DFT results

| Crystal | Symmetry | Case | Method | Result |
|---|---|---|---|---|
| Ba5Ti2N6 | P-1 | holes | r²SCAN with spin–orbit coupling | thermoelectric power (TEP) at 900 K with doping of 1e+18 per cubic centimetre 783 uV/K; thermoelectric power (TEP) at 900 K with doping of 1e+19 per cubic centimetre 585 uV/K; thermoelectric power (TEP) at 900 K with doping of 1e+20 per cubic centimetre 386 uV/K; thermoelectric power (TEP) at 900 K with doping of 1e+21 per cubic centimetre 185 uV/K |
| KCrSnS4 | Pm | at 300 K | r2SCAN meta-GGA | κ_lat 3.4 W/m·K; monoisotopic lattice thermal conductivity 3.4 W/m·K; lattice thermal conductivity of a polycrystal with 100 nm grains 2.3 W/m·K; lattice heat diffusivity 2.2 mm²/s; C_V 1.53 MJ/(m³ K); heat-capacity-weighted anharmonic linewidth (% of frequency) 2.3 |
| BaAlSiH | #156 | - | HSE06 with spin–orbit coupling | intrinsic a-axis conductivity normalised by the relaxation time τ at 600 K 0.00017 ×10¹⁸ per Ω m s; intrinsic a-axis conductivity normalised by the relaxation time τ at 900 K 0.015 ×10¹⁸ per Ω m s; σ_c/τ (undoped, 600 K) 5.6e-05 ×10¹⁸ per Ω m s; σ_c/τ (undoped, 900 K) 0.0053 ×10¹⁸ per Ω m s |
| α-NaFeO2-type SrHfN2 | - | - | r2SCAN meta-GGA | phonon frequency ω of the mode with the highest Raman intensity 615 1/cm; area percentage of the strongest Raman peak 60; Raman efficiency dS/dΩ of the most intense line 610 ×10⁻⁹ per cm per sr; summed Raman efficiency ΣS_i (all peaks) 1000 ×10⁻⁹ per cm per sr; mean ε_∞ 8.57 |